Computed values

In the lab, SiC (hexagonal, P63mc) shows a mean surface energy of 3 J/m². r²SCAN predicts that 14H-SiC (11-20) has a surface energy of 3.10 J/m².
r²SCAN gives rhombohedral Sr3Au2 (11-20) (R-3) a surface energy of 0.50 J/m².
r²SCAN gives trigonal Ba5Cr5O14 (01-11) (P-3m1) a surface energy of 0.87 J/m².
r2SCAN+rVV10 gives cubic CdPo (331) (F-43m) a surface energy of 0.40 J/m².
r²SCAN predicts that rhombohedral NaInS2 (21-34) (R-3m) has a surface energy of 0.49 J/m².
r2SCAN+rVV10 gives alpha-HgS (10-10) a surface energy of 0.33 J/m².
r²SCAN gives the (210) surface of A15 Ti3Hg (Pm-3n) a surface energy of 1.93 J/m².
r2SCAN+rVV10 gives orthorhombic Cd2ZnSe3 (100) (Imm2) a surface energy of 0.48 J/m².
r²SCAN predicts that orthorhombic K2ZnO2 (121) (Ibam) has a surface energy of 0.45 J/m².
r²SCAN gives triclinic Ga2AlAsSe3 (10-1) (P1) a surface energy of 0.61 J/m².
r2SCAN+rVV10 predicts that monoclinic Ag2PbCdTe3S (010) (Cm) has a surface energy of 0.35 J/m².
r²SCAN gives ternary skutterudite Ge3Ir2S3 (10-14) (R-3) a surface energy of 1.33 J/m².
r²SCAN gives tetragonal Hf3TaRu4 (214) (P4/mmm) a surface energy of 2.56 J/m².
r2SCAN+rVV10 gives the (110) surface of SrCu2Sb2 (P4/nmm) a surface energy of 0.81 J/m².
r2SCAN+rVV10 gives monoclinic Ag2TeI4 (11-1) (C2/m) (remark: perhaps lowered by a distortion) a surface energy of 0.14 J/m².
r2SCAN+rVV10 gives anti-Ruddlesden-Popper Ca4P2O (110) a surface energy of 0.92 J/m².